Na<sub>2</sub>Nb<sub>2</sub>SSe<sub>3</sub> (11-20) (No. 156), 8.7 Å slab
functional: PBEsol
surface energy σ: 1.11 J m-2

HfN (11-20) (No. 194), 7.9 Å slab
functional: PBEsol
surface energy σ: 2.82 J m-2